Calculated properties

[r2SCAN+rVV10] RbCrF6 (R-3): density = 3.67 g/cm³, energy above competing phases = -44 meV/atom, cohesive energy = 3.98 eV/atom
[r²SCAN] In12V3ReO28 (Imm2): density = 6.75 g/cm³, energy above competing phases = 68 meV/atom, cohesive energy = 4.90 eV/atom
[r2SCAN+rVV10] TlAsO3 (R-3): density = 6.99 g/cm³, energy above competing phases = -28 meV/atom, cohesive energy = 4.08 eV/atom
[r2SCAN+U] GaV2O4 (I41/amd): density = 5.32 g/cm³, energy above competing phases = -44 meV/atom, states at Fermi level = 0.13 per eV per atom